Computed values

β-ZrF4(-111), reaction Zr* + 4 F* + 3 Sn(acac)2(g) → Zr vacancy + ZrF(acac)3(g) + 3 SnF(acac)(g) at a top Zr atom (originally bonded to 6 F), 1.80 nm² cell | RPBE//r²SCAN+rVV10 (remark: r2SCAN+rVV10 missed its lab check on which materials etch) | overall reaction energy per atom removed: -0.11 eV
Ga-Zn-O in the amorphous phase (Ga:Zn at. ratio 1:5), O atom (bonded to 4 Zn; 3.44 Å from the defect) at interstitial H (charge +1; as a hydroxyl; nearest metals Zn at 2.6 Å, Zn at 2.7 Å, Zn at 2.8 Å, Zn at 3.0 Å and Zn at 3.0 Å) | LAK on r²SCAN geometries (remark: such values missed their lab check; a learned potential made the glass; includes a lasting rearrangement of the glass) | quadrupole coupling C_Q of ¹⁷O: -1.75 MHz
m-HfO<sub>2</sub>(-111) fluorinated to 18.3 F per nm², ligand transfer F* + Sn(acac)2 → acac* + SnF(acac), which hands acac to a top Hf atom (originally bonded to 5 F and 3 O), in-plane supercell area: 1.31 nm2 | HSE06-D3(BJ)//r²SCAN+rVV10 (remark: r2SCAN+rVV10 missed its lab check on barriers; a lower path may exist; the starting site has a lower form; the surface is metastable, as it has a lower form) | overall barrier (largest rise from any state to a later one, desorption included): 1.47 eV
gaseous BMe2(NCO), name: (isocyanato)dimethylborane | CCSD(T)//ωB97X-D3(BJ) (remark: not checked against measurements) | vertical ionization energy: 10.55 eV | adiabatic ionization energy: 10.08 eV
the reaction CH3C(CH2)CH2* → tmm* + H* on Mo/N-terminated β-Mo2N(001), tmm: trimethylenemethane | harmonic transition-state theory on RPBE//rev-vdW-DF2 | log10 of the forward rate constant in s⁻¹ (200 °C): 8.1 | log10 of the forward rate constant in s⁻¹ (300 °C): 8.9 | log10 of the forward rate constant in s⁻¹ (400 °C): 9.5
gaseous CdO, name: cadmium monoxide | PBE0-D3(BJ)//ωB97X-D3(BJ) (remark: not checked against measurements; the neutral has a lower form) | vertical ionization energy: 8.54 eV | adiabatic ionization energy: 8.51 eV | adiabatic electron affinity: 2.02 eV
zinc-blende GaP in F-43m, vacancy of Ga, charge 0, spin 3/2, about Td symmetry, nucleus: Ga with 4 P at 2.36 Å, 7.16 Å from the atom with the most spin, mean of 4 alike | HSE06 | net spin on the atom (in its Voronoi cell): 0.000 electrons
Si, B<sub>Si</sub>-Fe<sub>i</sub> pair, charge 0, spin 3/2, about C3v symmetry, nucleus: Si with 4 Si at 2.35 to 2.36 Å, 4.54 Å from the atom with the most spin, mean of 3 alike | PBEsol on HSE06 geometries (remark: the isotropic part lacks core polarization) | isotropic ²⁹Si hyperfine coupling a: -2.99 MHz | axial ²⁹Si hyperfine coupling b (A∥ = a + 2b): -0.40 MHz
gas-phase DEA channel B(SiH<sub>3</sub>)<sub>3</sub> + e⁻ → B(SiH<sub>3</sub>)<sub>2</sub>⁻ + SiH<sub>3</sub> | B2GP-PLYP-D3(BJ)//ωB97X-D3(BJ) (remark: not checked against measurements) | thermochemical threshold energy at 0 K: 1.94 eV
low-density amorphous structure of InGaZnO<sub>4</sub> at 5.24 grams per cubic centimetre, O atom (bonded to 2 In, 1 Ga and 1 Zn; 2.53 Å from the defect) at an O vacancy holding two H (charge 0; as two H on metals; the missing O was bonded to 2 In and 2 Zn; nearest metals Zn at 2.1 Å, In at 2.2 Å, Zn at 2.6 Å, In at 3.2 Å and Ga at 3.4 Å) | r²SCAN (remark: such values missed their lab check; a learned potential made the glass; includes a lasting rearrangement of the glass) | quadrupole coupling C_Q of ¹⁷O: 0.90 MHz | field-gradient asymmetry η: 0.65
bare (100) face of TiN, reaction [CH3O]* + Ru(PhEt)(Et-chd) → [CH3O]Ru(PhEt)* + Et-chd (Ru(PhEt)(Et-chd) = (1-ethyl-1,4-cyclohexadiene)(ethylbenzene)ruthenium) at a full inhibitor layer of trimethoxy(propyl)silane (bound by Si(nPr)(OMe)3 → SiC5H13O2* + CH3O*; 1.7 per nm²), less one molecule per cell,, 1.78 nm² periodic slab model | rev-vdW-DF2//r²SCAN+rVV10 (remark: not checked against measurements; the separated products may be too high) | reaction energy (from the separated reactants to the separated products): 2.30 eV
amorphous SiO<sub>2</sub> with 4.1 OH/nm², reaction Mo(CO)6 → Mo(CO)5* + CO at a full inhibitor layer of acetic acid (bound by AcOH + OH* → C2H3O2* + H2O; 3.4 per nm²), less one molecule per cell,, lateral cell area 1.45 nm², under 10 Pa of gas | transition-state theory on r²SCAN+rVV10 (remark: not checked against measurements; one patch of a glass that a learned potential made; the slab has a lower form; with estimated vibrations) | Arrhenius activation energy of the reaction from the adsorbed state (250 °C): 1.39 eV | log10 of the prefactor of the reaction from the adsorbed state in s⁻¹ (250 °C): 13.1 | log10 of the rate constant of the reaction from the adsorbed state in s⁻¹ (250 °C): -0.3 | log10 of the reverse rate constant in s⁻¹ (250 °C): 9.6 | Arrhenius activation energy of desorption of the gaseous product (250 °C): 0.11 eV | log10 of the prefactor of desorption of the gaseous product in s⁻¹ (250 °C): 13.5
Cl on O's site in amorphous In-Ga-Zn oxide (In:Ga:Zn = 5:1:3), at an O site originally bonded to Zn at 1.99 Å, In at 2.08 Å, Zn at 2.12 Å, In at 2.19 Å, Fermi level at the conduction band minimum, against ½Cl2 and ½O2 | HISS (remark: a learned potential made the glass; not checked against measurements; one site in one model; may include the glass's own relaxation; includes a lasting rearrangement of the glass) | formation energy (charge -1): 3.59 eV
clean α-Al<sub>2</sub>O<sub>3</sub>(0001) surface, surface Al atom (bonded to 3 O, and to O of the adsorbate; 0.5 Å above the adsorbate-free surface's top heavy atom) beside intact adsorbed CF3COOH, areal coverage of 0.73 per square nanometer | PBEsol ΔSCF on r²SCAN+rVV10 geometries (remark: its lab check passed, but had no case like this; its calibration, in a metal, may not carry over; at best metastable, as a reacted form is lower; a bond of the surface opens) | core-level Al 2p3/2 binding energy (from the vacuum level of the adsorbate-free surface, calibrated to one measured line): 78.55 eV
GaN, W<sub>Ga</sub> defect, lowest-energy configuration for each charge state | r²SCAN (remark: not checked against measurements) | relaxation volume (charge +1, Fermi level at the valence band top): 5.6 Å³ | relaxation volume (charge +1, Fermi level at the conduction band bottom): 11.3 Å³ | slope of the formation energy with tensile biaxial strain in the (001) plane (charge +1, Fermi level at the valence band top): -165 meV/% | slope of the formation energy with tensile strain under uniaxial stress along [100] (charge +1, Fermi level at the valence band top): -56 meV/%
gas-phase reaction Al(iPr-amd)Cl2 → Al(CH3)Cl2 + CH3CH(CH3)NCNCH(CH3)CH3, iPr-amd: N,N'-diisopropylacetamidinate | transition-state theory on ωB97M-V//PBE0-D3(BJ) with Lindemann falloff (remark: this method missed its lab check on main-group rates; the saddle lies below the separated products; a bond opens before this saddle, over an unknown barrier) | log10 of an upper bound on the rate constant in s⁻¹ (300 °C, in 100 Pa of N2): -9.9
Si substituting for S in free-standing monolayer 1T-SnS<sub>2</sub> | dielectric-dependent range-separated hybrid r²SCAN (remark: such values missed their lab check) | transition level above valence band (-1/-2): 3.39 eV | transition level below conduction band (-1/-2): 0.20 eV | transition level relative to the vacuum level (-1/-2): -4.64 eV
reaction cyclo[CH2CHCHCHCHCH]* → C6H6* + H* on Al-terminated γ-TiAl(110) | harmonic transition-state theory on RPBE//rev-vdW-DF2 | log10 of the forward rate constant in s⁻¹ (200 °C): 6.7 | log10 of the forward rate constant in s⁻¹ (300 °C): 7.9 | log10 of the forward rate constant in s⁻¹ (400 °C): 8.7 | log10 of the backward rate constant in s⁻¹ (300 °C, per site at unit coverages): -2.5
zinc-blende Ge<sub>0.5</sub>Si<sub>0.5</sub> in F-43m, No. 216, Mg<sub>i</sub> defect, modeled as ordered, charge state q = +2, no phonon scattering by electrons or holes | PBEsol (partly with r²SCAN force constants) + T-matrix and Boltzmann transport (remark: the same calculation in r2SCAN missed its lab check on dopants that give free carriers; the real, disordered material conducts heat much less well) | lattice thermal conductivity at 300 K (1e17 defects/cm³): 109 W/(m K) | lattice thermal conductivity at 300 K (1e18 defects/cm³): 108 W/(m K) | lattice thermal conductivity at 300 K (1e19 defects/cm³): 102 W/(m K) | lattice thermal conductivity at 300 K (1e20 defects/cm³): 74.3 W/(m K) | lattice thermal conductivity at 300 K (1e21 defects/cm³): 35.5 W/(m K)
amorphous In-Ga-Zn-O (In:Ga:Zn = 4:2:3), O atom (neighbours Ga at 1.91 Å (which has 4 O), Zn at 2.00 Å (3 O), In at 2.13 Å (5 O); 2.35 Å from the defect) at an O vacancy holding one H (charge -1; as H on metal; the missing O was bonded to 1 In, 1 Ga and 2 Zn; nearest metals Zn at 1.6 Å, In at 2.0 Å, In at 2.2 Å, Zn at 2.3 Å and Ga at 3.0 Å) | LAK ΔSCF on r²SCAN geometries (remark: not checked against measurements; a learned potential made the glass; it may ionize in a larger cell; metals trap two of the electrons, and in HSE06 such forms are almost never as stable as charge +1; without the cell's charged background, about 0.2 eV higher per unit of positive charge) | core-level O 1s binding-energy shift (relative to its element's mean in the defect-free film): -0.39 eV
4H-CSi, As<sub>Si</sub>-v<sub>C</sub> pair, lowest-energy configuration for each charge state | HSE06 (remark: not checked against measurements) | change in formation energy at a hydrostatic volume change of -1.5% (charge 0): 19 meV | change in formation energy at a hydrostatic volume change of +1.5% (charge 0): -30 meV | change in formation energy at +2% biaxial strain in the (001) plane (charge 0): -18 meV | change in formation energy at -1% strain under uniaxial stress along [100] in the most favourable orientation (charge 0): -165 meV | change in formation energy at +1% strain under uniaxial stress along [100] in the most favourable orientation (charge 0): -78 meV
SiH<sub>2</sub>N(CH<sub>3</sub>)<sub>2</sub>* -> SiHN(CH<sub>3</sub>)<sub>2</sub>* + H* on IrSi(011) with Si termination, in the b < a < c setting | harmonic transition-state theory on RPBE//rev-vdW-DF2 | log10 of the forward rate constant in s⁻¹ (200 °C): 8.2 | log10 of the forward rate constant in s⁻¹ (300 °C): 9.1 | log10 of the forward rate constant in s⁻¹ (400 °C): 9.7 | log10 of the backward rate constant in s⁻¹ (300 °C, per site at unit coverages): 7.2
8-formula-unit SrTiO<sub>3</sub> perovskite supercell with 4 La substituted for Sr and 4 Sc for Ti, single SQS, relaxed to zero stress | PBEsol (remark: not checked against measurements) | energy relative to 0.5 perovskite SrTiO3 + 0.5 perovskite LaScO3: 60.3 meV per formula unit
Cu(100), with half a layer of Cl in fourfold hollows (c(2×2)), reaction Cl* + BuSH → SBu* + HCl (BuSH = butanethiol), 1.01 nm² cell, gas at 10 Pa | transition-state theory on r²SCAN+rVV10 (remark: not checked against measurements) | Arrhenius activation energy of desorption of the gaseous product (250 °C): 0.21 eV | log10 of the prefactor of desorption of the gaseous product in s⁻¹ (250 °C): 14.2 | log10 of the rate constant of desorption of the gaseous product in s⁻¹ (250 °C): 12.2